With RPBE, we obtain for molybdenum disilicide in I4/mmm (C11b, (110) biaxial tension, in-plane ε_1 = ε_2, out-of-plane σ_3 = 0) (remark: not checked against measurements; in r2SCAN an instability sets in before the peak) a theoretical strength σ_th under biaxial loading (first maximum of true stress vs. strain) of 30.9 GPa and an in-plane equibiaxial strain ΔL/L_0 at the stress peak of 14 %. With r²SCAN+rVV10 on rescaled r²SCAN geometries, we obtain for an interstitial H atom (H_i) in Al1 C1 Ta2 in P63/mmc (preferred site, H chemical potential from H2(g)) (remark: not checked against measurements) a dissolution energy neglecting zero-point vibrations of 0.34 eV and an E_sol incl. r2SCAN ZPE of 0.36 eV. Calculations on vacant O site in amorphous In–Ga–Zn oxide (In:Ga:Zn = 3:1:1) (number of atoms: 168, sample index: 3) with DD-PBE0 (remark: a learned potential made the glass; not checked against measurements; the highest saddle's energy is only estimated) yield a percolation barrier for migration, referenced to the deepest site, charge +2 of 1.51 eV. With ωB97M-V/SMD//B3LYP-D4, we obtain for rupture of the silicon–oxygen bond of the low-k organosilicate model compound Si(CH3)(OH)2-OSiH3 by the NH2O⁻ anion in an aqueous medium (3 additional explicit water molecules, 1 M etchant, associative mechanism) (remark: this method missed its lab check) a Gibbs free energy barrier at 25 °C (largest rise from the reactants or any preceding minimum) of 56.0 kJ mol⁻¹, a log10 of the reaction rate per bond in 1/s from the Eyring equation at 25 °C with 1 M etchant of 3.0 and a dilute-limit log k at 25 °C (k = second-order Eyring rate constant per bond in M⁻¹ s⁻¹) of 7.4. With GGA-PBEsol, we obtain for polar orthorhombic (Pca21) ZrO2 with Ce on 12.5% of the cation sites ((111) film at 0% biaxial strain, one quasi-random Zr28Ce4O64 cell) (remark: not checked against measurements) a unit-cell parameter a of 5.285 Å, a b of 5.106 Å and a c-axis lattice parameter of 5.134 Å. Calculations on bis(acetylacetonato)dicarbonylruthenium adsorbed on OH-covered Cu2O(100) (5.6 bridging OH per nm²), a model for native Cu oxide (cell footprint 1.43 nm²) with rev-vdW-DF2//r²SCAN+rVV10 (remark: not checked against measurements) yield a molecular adsorption energy, E(surface + molecule) − E(surface) − E(molecule) of -0.86 eV. With r²SCAN on r²SCAN+rVV10 geometries, we obtain for the reaction Si-N + HF → Si-F + H-N of one molecule with one Si-N bond in hydrogenated amorphous silicon nitride (SiN:H) with 20% H (modelled as Si44N62H26) (at one 1.78 Å bond picked for a low transition state, with the attacked Si bonded to 4 N, and the leaving N to 1 H and 2 Si at angles of 112° and 133° to the bond) (remark: not checked against measurements; the glass is a bond-switching model) a ΔE(free molecule + empty glass → pre-reaction complex) of -0.44 eV. Calculations on *Al(C2H5)Cl2 → *Al(C2H5)Cl + *Cl on the Al/Rh-terminated RhAl(110) facet with RPBE//rev-vdW-DF2 yield an energy barrier for the surface reaction from the adsorbed initial state of 0.10 eV and an E_a,app (from the gas-phase reactant) of -0.65 eV. With r²SCAN, we obtain for an O atom (bonded to 2 Ga and 2 Zn; 2.77 Å from the defect) at an O vacancy holding one H (charge -1; as H on metal; the missing O was bonded to 2 Ga and 2 Zn; nearest metals Ga at 1.3 Å, Zn at 1.8 Å, Zn at 2.1 Å, Zn at 3.2 Å and Zn at 3.4 Å) in amorphous Ga-Zn oxide (Ga:Zn = 1:1) (remark: such values missed their lab check; a learned potential made the glass; metals trap two of the electrons, and in HSE06 such forms are almost never as stable as charge +1) a C_Q(¹⁷O) of -3.13 MHz and a quadrupolar asymmetry of 0.56. Calculations on BaIrIn2 in Cmcm (r2SCAN structure, axes a < c < b) with r²SCAN + SOC yield a (ρ₀λ)_a, constant mean free path of 17.0 ×10⁻¹⁶ Ω m², a ρλ along the b axis at constant λ of 40.8 ×10⁻¹⁶ Ω m², a product of bulk resistivity and electron mean free path for current along c, with constant mean free path of 21.3 ×10⁻¹⁶ Ω m² and a resistivity-mean free path product ρλ in the constant-λ approximation (from the orientationally averaged conductivity) of 23.0 ×10⁻¹⁶ Ω m². Calculations on the loosely packed step along the [11-2] direction on the (111) facet of nickel disilicide (fluorite structure, unreconstructed, terrace ending in a whole Si-Ni-Si layer, one layer high, from the vicinal (021) surface with terraces 3.8 Å wide, third lowest-energy edge termination in PBEsol at midway chemical potentials, whose least coordinated atom is Si with 4 neighbours, stoichiometric) with GGA-PBEsol yield a step relaxation energy per period (unrelaxed minus relaxed) of 369 meV, a broken-bond count per step-edge repeat length (terrace contribution subtracted, neighbour cut-off 2.80 Å) of 6, a period along the step edge of 6.60 Å and a h_step of 3.11 Å. Calculations on W vacancy in W in Im-3m with GGA-PBEsol (remark: the same calculation in r2SCAN missed its lab check on diffusion in compounds, but not in pure metals) yield a defect formation energy of 3.42 eV. Calculations on a parallel bilayer of MoS2 in AbA BcB stacking (sites lettered from the bottom, anions in capitals, doped by two symmetric gates, carriers at 300 K, atoms held fixed, steps are vacuum above minus below, each extrapolated to the plane midway between the outermost atoms) with r²SCAN+rVV10 (remark: this method missed its lab check) yield a potential step at a hole density of 3×10¹³ cm⁻² of -37.6 mV, a potential step at a hole density of 1×10¹³ cm⁻² of -47.9 mV, a potential step at a hole density of 0.3×10¹³ cm⁻² of -52.3 mV, a step in electrostatic potential with no mobile charge carriers of -54.4 mV, a potential step at an electron density of 0.3×10¹³ cm⁻² of -38.9 mV and a potential step at an electron density of 1×10¹³ cm⁻² of -25.6 mV. With HSE06 ΔSCF on r²SCAN geometries, we obtain for Si on Al's site next to a vacancy of O in alpha-Al2O3 in R-3c (charge +1, atom: Si with 5 O at 1.80 to 2.02 Å, part of the defect) (remark: such values missed their lab check; the frozen core may make Si's shifts 10 to 20% too large) a Si 2p BE shift referenced to the silicon-on-aluminum defect with charge +1 of -1.25 eV. With optB88-vdW//rev-vdW-DF2, we obtain for the reaction MoN(CO)2* → Mo(CO)2* + N* on Mo/N-terminated β-Mo2N(001) (remark: this method puts whole depositions too far uphill; the surface itself rearranges) a reaction energy relative to isolated adsorbed species, without coadsorbate interactions of -0.43 eV. Calculations on trisilylamine adsorbed on Si(100)-(2×1), with one NH2 and one H on each dimer, and every NH2 on the same side of the row (associative (non-dissociative) adsorption at 0.85 nm⁻²) with HSE06-D3//r²SCAN+rVV10 (remark: not checked against measurements) yield an energy of adsorption, negative when adsorption is favorable of -0.71 eV. With r²SCAN+rVV10, we obtain for a free-standing (101) film of 12 cation layers cut from polar orthorhombic (Pca21) HfO2 (polar axis c, bare) (remark: not checked against measurements; it may have no barrier to the lower form; only metastable) a mean bond distance from O to its 2 nearest-neighbor cations at the surface the polarization points toward of 2.00 Å, a mean Bader partial charge on oxygen atoms bridging 2 cations at the face toward which the polarization points of -1.26 e, a mean bond distance from O to its 3 nearest-neighbor cations at the surface the polarization points toward of 2.13 Å and a mean Bader partial charge on oxygen atoms bridging 3 cations at the face toward which the polarization points of -1.32 e. Calculations on Ge1 Hf1 Te1 in P4/nmm (relaxed using the r2SCAN functional) with LAK yield a Sharvin conductance per unit area through the (001) plane of 0.0593 ×10¹⁵ S/m², a Sharvin conductance per unit area through the (100) plane of 0.320 ×10¹⁵ S/m², a Sharvin conductance per unit area through the (110) plane of 0.296 ×10¹⁵ S/m², a Sharvin conductance per unit area through the (101) plane of 0.302 ×10¹⁵ S/m² and a Sharvin conductance per unit area through the (111) plane of 0.287 ×10¹⁵ S/m². With r²SCAN+rVV10, we obtain for atomic O adsorbed on bare Cu(100) (coverage 0.99 per nm²) an adsorbate charge state from Bader charge analysis (net charge, electron gain negative) of -1.08 e, a ΔWF on adsorption of 0.08 eV and an adsorbate spin magnetic moment from Hirshfeld partitioning (absolute value) of 0.00 μB. With r²SCAN+rVV10, we obtain for Gd-substituted wurtzite GaN (8.33% cation-site substitution) ((0001) epitaxial film, biaxial strain of +2%, alloy modelled by one Ga44Gd4N48 SQS, spatially uniform P reversal passing through hexagonal BN-like layers) a ½ΔP on switching, c-axis component of 119.2 μC/cm2, an average anion displacement relative to the cations of 1.185 Å and an anion effective charge Z_eff averaged over its displacement of -3.05 e. With transition-state theory on rev-vdW-DF2//r²SCAN+rVV10, we obtain for the reaction Hf(NEtMe)4 → Hf(NEtMe)3* + NEtMe* (Hf(NEtMe)4 = tetrakis(ethylmethylamido)hafnium) on bare Pt(111) slab (in-plane cell area 1.07 nm², pressure of the gas 10 Pa) (remark: this method missed its lab check on sticking probabilities; crowded by its periodic images; its electronic state is in doubt; the product can fall back, so it assumes a further step that takes 1 s; the saddle may be that of another motion) a log₁₀ of the net reaction rate per surface site (s⁻¹) at 150 °C, side reactions ignored of -0.7, a log₁₀ of the net reaction rate per surface site (s⁻¹) at 250 °C, side reactions ignored of -0.5, a log₁₀ of the net reaction rate per surface site (s⁻¹) at 350 °C, side reactions ignored of -0.3 and a log₁₀ of the net reaction rate per surface site (s⁻¹) at 450 °C, side reactions ignored of -0.1. Calculations on TiSi2 thermal ALD with sequential Ti[N(CH3)2]4 and SiH4 pulses on Si-terminated C54-type TiSi2(111) (doses: 10 Pa for 2 s then 100 Pa for 10 s, with 5 s purges) with a mean-field microkinetic model on rev-vdW-DF2 (worse than guessing on published processes) (remark: this model missed its lab check; growth from the precursor alone may be false; the model has no sink for the precursor's carbon, so any that stays limits growth; saturation is unsure, as dense layers rebuild the surface; no growth of TiSi2, with solid SiC favoured; that may be false, as this functional puts deposition too far uphill) yield a net Si growth per cycle at 100 °C of 0.00 atoms/nm², a net Ti growth per cycle at 100 °C of 0.00 atoms/nm², a net Si growth per cycle at 200 °C of 0.00 atoms/nm² and a net Ti growth per cycle at 200 °C of 0.00 atoms/nm². With ωB97X-D3(BJ), we obtain for gaseous PCl2(OtBu)⁻ (doublet, anion of: (tert-butoxy)dichlorophosphine) a center-to-ligand d_min(P–Cl) of 2.418 Å, a max. central atom-ligand distance d(P-Cl) of 2.439 Å, a d(P–O) of 1.609 Å, a Cl–P–Cl angle of 162 deg and a Cl–P–O angle of 93 deg. Calculations on the reaction O-H* + Ru(tmm)(CO)3 → O-Ru(CO)3(tmm·H)* (Ru(tmm)(CO)3 = tricarbonyl(trimethylenemethane)ruthenium) at a full inhibitor layer of butanoic acid (bound by nPrCOOH + OH* → C4H7O2* + H2O; 3.4 per nm²) on amorphous SiO2 with 4.1 OH per nm² (1.45 nm² cell) with ωB97M-V//r²SCAN+rVV10 (remark: not checked against measurements; an unconfirmed saddle; one patch of a glass that a learned potential made; the slab has a lower form) yield a transition-state energy relative to the separated reactants of 1.05 eV, an energy barrier with respect to the adsorbed state of 1.80 eV and a ΔE_TS, inhibited minus uninhibited surface, each at its best site of 0.92 eV. Calculations on a pair made of a N vacancy and a Si antisite on the N site (V_N–Si_N) in beta-silicon nitride (3-fold Si-coordinated N site (mean distance 1.73 Å) and 3-fold Si-coordinated N site (mean distance 1.74 Å), total magnetic moment 1 μB for q = +1 and 0 μB for q = 0, metastable configuration for q = 0) with HISS yield a mass-weighted displacement ΔQ between charge states +1 and 0 of 1.58 amu^½ Å and a maximum ionic displacement between the +1 and 0 charge states of 0.21 Å. Calculations on the gas-phase dissociation ReCl2 → ReCl + Cl with CCSD(T)//ωB97X-D3(BJ) (remark: not checked against measurements; includes a large, rough spin-orbit shift; a ground state's spin is unsure) yield an energy required to break the bond at T = 0 K of 4.42 eV. With PBE0-D3(BJ)//ωB97X-D3(BJ), we obtain for the gas-phase dissociative electron attachment e⁻ + Htriaz → CH3CHNNNHCH(CH3)2 + CH3⁻ (parent molecule: 1,3-diisopropyltriazene) (remark: not checked against measurements) a 0 K thermochemical threshold energy of 2.90 eV. With r²SCAN+rVV10, we obtain for polar orthorhombic (Pca21) HfO2 with Y on 6.25% of the cation sites, Ti on 3.12% of the cation sites and compensating vacancies on 1.56% of the O sites (stress-free, one quasi-random Hf29Y2TiO63 cell) (remark: not checked against measurements) a unit-cell parameter a of 5.231 Å, a b of 5.040 Å and a c-axis lattice parameter of 5.069 Å. With r²SCAN+rVV10, we obtain for CH4 on fluorinated β-Ga2O3(010) (2.9 terminal F and 8.7 bridging F per nm²) (associative (non-dissociative) adsorption at 0.73 nm⁻²) (remark: the surface is metastable, as it has a lower form) an E_def(surface) of 0.05 eV, an E(adsorbate in adsorbed geometry) − E(relaxed free adsorbate) of 0.02 eV, an interaction energy of the strained adsorbate and surface in the distortion/interaction analysis of -0.35 eV, a change in nonlocal dispersion energy on adsorption of -0.15 eV, an adsorption-induced change in zero-point energy of 0.04 eV and a highest harmonic ν̃ of the adsorbate of 3168 1/cm. With HSE06 on r²SCAN geometries, we obtain for an O atom (bonded to 3 In; 3.18 Å from the defect) at an O vacancy holding one H (charge -1; as H on metal; the missing O was bonded to 3 In and 1 Zn; nearest metals In at 1.7 Å, In at 2.0 Å, In at 2.3 Å, In at 3.5 Å and In at 3.9 Å) in amorphous mixed oxide of indium, gallium and zinc in the atomic proportions 10:1:1 (remark: such values missed their lab check; a learned potential made the glass; it may ionize in a larger cell; metals trap two of the electrons, and in HSE06 such forms are almost never as stable as charge +1) a C_Q(¹⁷O) of 5.54 MHz. Calculations on the reaction P=O + HF → P(F)-OH of one molecule with one P=O bond in phosphosilicate glass (P/Si molar ratio 0.125, simulated as Si32P4O74) (at one 1.46 Å bond picked as typical, with the attacked P bonded to 4 O, and the double bond's O to 1 P, with the molecule beside it, before it reacts) with r²SCAN+rVV10 (remark: the glass is a bond-switching model) yield a q_Bader(attacked P) of 3.80 e, a net Bader charge on the double-bond oxygen of -1.48 e, a q_Bader(F of the molecule) of -0.81 e and a Bader charge on the transferred H atom of 0.76 e. Calculations on an isolated system of one neutral bromine atom and one neutral tantalum atom (lowest-energy state found, classical scattering from the repulsive branch, as a function of c.m. collision energy) with scalar-relativistic ωB97M-V (remark: not checked against measurements) yield a momentum-transfer cross section at 100 eV of 4.94 Å², a momentum-transfer cross section at 300 eV of 3.13 Å², a momentum-transfer cross section at 1000 eV of 1.75 Å² and a momentum-transfer cross section at 3000 eV of 0.975 Å².